Computed values

formula & space group & method & ΔHf [eV atom⁻¹] \\
\hline
CaAgOF & P4/nmm, No. 129 & SevenNet-0 (machine-learned potential) & -1.95 \\
Li2Ge2O5 & Ccc2 & DFT (PBEsol) & -1.93 \\